Computed values

compound	symmetry	theory	net spin moment [μB per atom]
VCoRhGe	I-4m2, no. 119	r2SCAN	0.25
Na2NiCl5	P21/m, no. 11	r²SCAN+U+rVV10	0.00
Mn2Pd4InSn	R-3m	r2SCAN	1.11
Ti8Sn2Bi	C2/m, no. 12	r2SCAN	0.00